Calculated properties

Task: estimate the DFT-r2SCAN result for cleavage through a sheet of Ir on Rh sites in the (111) plane of Rh (elemental rhodium) (Fm-3m, no. 225) (4.0 Ir per nm² or 1 per 4 primitive cells of the plane, neutral cell, cut between atomic planes 2.19 Å apart).
Answer: energy per unit area to pull the two halves far apart without relaxation 4.698 J m-2

Q: What does DFT-r2SCAN give for cleavage through a sheet of Al on Cu sites in the (111) plane of Cu (copper) (Fm-3m, no. 225) (9.04 Al per nm² or 1 per 2 primitive cells of the plane, neutral cell, cut between atomic planes 2.06 Å apart)?
A: The energy per unit area to pull the two halves far apart without relaxation is 2.762 J m-2.

Q: What does DFT-r2SCAN give for cleavage on the (111) plane of BP (F-43m) (cut between atomic planes 1.96 Å apart, with B outermost on one side and P on the other) (remark: may depend on the slab's thickness)?
A: The energy per unit area to pull the two halves far apart without relaxation is 5.677 J m-2.

Q: What does DFT-r2SCAN give for cleavage on the (01-12) plane of SiC (carborundum) (P6_3mc, no. 186) (4H polytype, a corrugated cut whose sides interlock by 0.10 Å, with C outermost on one side and Si on the other)?
A: The rigid decohesion energy at an opening of 1.05 Å is 5.931 J m-2, the rigid decohesion energy at an opening of 1.4 Å is 7.411 J m-2, the rigid decohesion energy at an opening of 1.9 Å is 8.357 J m-2, the rigid decohesion energy at an opening of 2.6 Å is 8.772 J m-2 and the rigid decohesion energy at an opening of 3.6 Å is 8.910 J m-2.

Q: What does DFT-r2SCAN give for cleavage on the (0001) plane of TiSi2 (titanium disilicide) (P6_222, no. 180) (C40 structure, cut between atomic planes 2.19 Å apart, with Ti and Si outermost on both sides)?
A: The rigid decohesion energy at an opening of 0.15 Å is 0.152 J m-2, the rigid decohesion energy at an opening of 0.3 Å is 0.511 J m-2, the rigid decohesion energy at an opening of 0.45 Å is 0.967 J m-2, the rigid decohesion energy at an opening of 0.49 Å is 1.095 J m-2, the rigid decohesion energy at an opening of 0.6 Å is 1.444 J m-2 and the rigid decohesion energy at an opening of 0.8 Å is 2.020 J m-2.

Task: estimate the DFT-r2SCAN result for cleavage on the (110) plane of CoAl (cobalt monoaluminide) (Pm-3m, no. 221) (cut between atomic planes 1.99 Å apart, with Co and Al outermost on both sides) (remark: alternating moments, which are left out, would lower it).
Answer: rigid decohesion energy at an opening of 1.05 Å 3.164 J m-2, rigid decohesion energy at an opening of 1.4 Å 3.907 J m-2, rigid decohesion energy at an opening of 1.9 Å 4.526 J m-2, rigid decohesion energy at an opening of 2.6 Å 4.890 J m-2, rigid decohesion energy at an opening of 3.6 Å 5.034 J m-2 and energy per unit area to pull the two halves far apart without relaxation 5.074 J m-2

Q: What does DFT-r2SCAN give for cleavage on the (111) plane of ZnTe (zinc telluride) (F-43m, no. 216) (cut between atomic planes 2.65 Å apart, with Zn outermost on one side and Te on the other)?
A: The rigid decohesion energy at an opening of 1.05 Å is 0.884 J m-2, the rigid decohesion energy at an opening of 1.4 Å is 1.174 J m-2, the rigid decohesion energy at an opening of 1.9 Å is 1.478 J m-2, the rigid decohesion energy at an opening of 2.6 Å is 1.701 J m-2 and the rigid decohesion energy at an opening of 3.6 Å is 1.817 J m-2.

Task: estimate the DFT-r2SCAN result for cleavage through a sheet of interstitial H in the (111) plane of C (carbon) (Fd-3m, no. 227) (36.48 H per nm² or 2 per primitive cell of the plane, neutral cell, cut between atomic planes 1.54 Å apart) (remark: the guests by themselves already part the crystal).
Answer: rigid decohesion energy at an opening of 0.25 Å 0.001 J m-2, rigid decohesion energy at an opening of 0.45 Å 0.005 J m-2, rigid decohesion energy at an opening of 0.65 Å 0.011 J m-2, rigid decohesion energy at an opening of 0.9 Å 0.017 J m-2, rigid decohesion energy at an opening of 1.4 Å 0.027 J m-2 and rigid decohesion energy at an opening of 2.2 Å 0.033 J m-2

Task: estimate the DFT-r2SCAN result for cleavage on the (101) plane of BaTiO3 (barium metatitanate) (P4mm, no. 99) (tetragonal perovskite structure, cut between atomic planes 0.05 Å apart, with O outermost on both sides) (remark: in r2SCAN the structure is unstable, or nearly so, even before it's strained; may depend on the slab's thickness).
Answer: energy per unit area to pull the two halves far apart without relaxation 4.094 J m-2